Compound; Space group; Theory; Remark; Result
Cu1 La1 P2 Zn1; P3m1; HSE06 + SOC; -; "intrinsic σ/τ at 300 K 0.00022 ×10¹⁸ per Ω m s; intrinsic σ/τ at 600 K 0.070 ×10¹⁸ per Ω m s; intrinsic σ/τ at 900 K 0.62 ×10¹⁸ per Ω m s"
Sn4TeSe2S; P2/m; HSE06 + SOC; -; "intrinsic σ/τ at 300 K 11 ×10¹⁸ per Ω m s; intrinsic σ/τ at 600 K 14 ×10¹⁸ per Ω m s; intrinsic σ/τ at 900 K 18 ×10¹⁸ per Ω m s"
AuSbO3; C2/m; HSE06 + SOC; -; "intrinsic σ/τ at 300 K 0.00024 ×10¹⁸ per Ω m s; intrinsic σ/τ at 600 K 0.048 ×10¹⁸ per Ω m s; intrinsic σ/τ at 900 K 0.36 ×10¹⁸ per Ω m s"
Ba2 Hf1 Se4; I4/mmm; r2SCAN + SOC; The undoped crystal's own electrons and holes change the coefficient by 10 μV/K or more up to 10¹⁸ per cm³ at 600 K and up to 10¹⁹ at 900 K, and the second set's often at heavier doping and lower temperature too. Those values, of which some even have their sign reversed, hang on the gap, and on giving electrons and holes the same relaxation time. r2SCAN usually makes a gap too narrow. HSE06 gives these bands a gap of 1.12 eV; "intrinsic σ/τ at 600 K 0.0066 ×10¹⁸ per Ω m s; intrinsic σ/τ at 900 K 0.15 ×10¹⁸ per Ω m s"